First-principles data

r²SCAN run on rhombohedral Ga4Rh2RuSr (R-3m) finished: ρλ product along the least favorable axis = 168 ×10⁻¹⁶ Ω m²
r2SCAN+rVV10 run on NiSe2Br (C2/m) finished: ρλ product along the least favorable axis = 204 ×10⁻¹⁶ Ω m²
r²SCAN run on tetragonal CuYBC (P4/nmm) finished: ρλ product along the least favorable axis = 32.1 ×10⁻¹⁶ Ω m²
r²SCAN run on tetragonal VZr (P4/nmm) finished: ρλ product along the least favorable axis = 17.2 ×10⁻¹⁶ Ω m²
r²SCAN run on tetragonal Fe2Ti3Zr (P4/mmm) finished: ρλ product along the least favorable axis = 23.8 ×10⁻¹⁶ Ω m², degree of transport spin polarisation = 31 %
r²SCAN run on ZrMoAl6 (P4/mmm) finished: ρλ product along the least favorable axis = 34.2 ×10⁻¹⁶ Ω m²
r²SCAN run on Ca6Ni2In (Immm) finished: ρλ product along the least favorable axis = 47.3 ×10⁻¹⁶ Ω m², degree of transport spin polarisation = -27 %
r²SCAN run on SrAu6Zn3 (P21/c) finished: ρλ product along the least favorable axis = 21.1 ×10⁻¹⁶ Ω m²
r²SCAN run on CrNiPt2 (I4/mmm) finished: ρλ product along the least favorable axis = 10.9 ×10⁻¹⁶ Ω m²
r²SCAN run on tetragonal Al6PtY (P4/mmm) finished: ρλ product along the least favorable axis = 24.5 ×10⁻¹⁶ Ω m²
r²SCAN run on La2RuCuZn (P21/m) finished: ρλ product along the least favorable axis = 41.2 ×10⁻¹⁶ Ω m²
r²SCAN run on monoclinic IrNi3Sb8 (P2/m) finished: ρλ product along the least favorable axis = 37.5 ×10⁻¹⁶ Ω m²
r²SCAN run on monoclinic Sn2ZnSr (P21/m) finished: ρλ product along the least favorable axis = 53.4 ×10⁻¹⁶ Ω m²
r²SCAN run on tetragonal Pd12YLa3 (P4/mmm) finished: ρλ product along the least favorable axis = 22.0 ×10⁻¹⁶ Ω m²
r²SCAN run on monoclinic Ga5ZnAg4 (C2/m) finished: ρλ product along the least favorable axis = 14.1 ×10⁻¹⁶ Ω m²
r2SCAN+rVV10 run on monoclinic NbZr2S6 (C2/m) finished: ρλ product along the least favorable axis = 257 ×10⁻¹⁶ Ω m²
r²SCAN run on orthorhombic Al10Ir2La (Cmcm) finished: ρλ product along the least favorable axis = 37.1 ×10⁻¹⁶ Ω m²
r²SCAN run on La2NiPd3Sb4 (P-4m2) finished: ρλ product along the least favorable axis = 36.9 ×10⁻¹⁶ Ω m²
r²SCAN run on tetragonal Pt9Pd2Sb (P4/mmm) finished: ρλ product along the least favorable axis = 16.0 ×10⁻¹⁶ Ω m²
r²SCAN run on orthorhombic Rh8La4P9 (Cmcm) finished: ρλ product along the least favorable axis = 84.4 ×10⁻¹⁶ Ω m²
r²SCAN run on Pt6BBi2 (C2/m) finished: ρλ product along the least favorable axis = 25.9 ×10⁻¹⁶ Ω m²
r²SCAN run on hexagonal Au3Ir2Ti3 (P-62m) finished: ρλ product along the least favorable axis = 28.1 ×10⁻¹⁶ Ω m²
r²SCAN run on tetragonal GaPt3Y2Si4 (P-4m2) finished: ρλ product along the least favorable axis = 41.9 ×10⁻¹⁶ Ω m²
r²SCAN run on LaNiRhSbP (P4/nmm) finished: ρλ product along the least favorable axis = 58.2 ×10⁻¹⁶ Ω m²
r²SCAN run on rhombohedral Os2Sr6ON6 (R-3) finished: ρλ product along the least favorable axis = 761 ×10⁻¹⁶ Ω m²
r²SCAN run on orthorhombic MgYGe (Pnma) finished: ρλ product along the least favorable axis = 33.8 ×10⁻¹⁶ Ω m², degree of transport spin polarisation = 13 %
r²SCAN run on tetragonal AlZn3Au4Ca2 (P-4m2) finished: ρλ product along the least favorable axis = 24.7 ×10⁻¹⁶ Ω m²
r²SCAN run on Mg6Pd10Cu (P-31m) finished: ρλ product along the least favorable axis = 17.0 ×10⁻¹⁶ Ω m²
r²SCAN run on Ni12AlAs3 (P4/mmm) finished: ρλ product along the least favorable axis = 31.9 ×10⁻¹⁶ Ω m²
r²SCAN run on rhombohedral Sn2CuPd4Ca (R-3m) finished: ρλ product along the least favorable axis = 16.5 ×10⁻¹⁶ Ω m²
r²SCAN run on Hf3Ni8Ga (R3m) finished: ρλ product along the least favorable axis = 18.7 ×10⁻¹⁶ Ω m², degree of transport spin polarisation = 4 %
r²SCAN run on tetragonal PtCo2 (I41/amd) finished: ρλ product along the least favorable axis = 13.2 ×10⁻¹⁶ Ω m², degree of transport spin polarisation = 39 %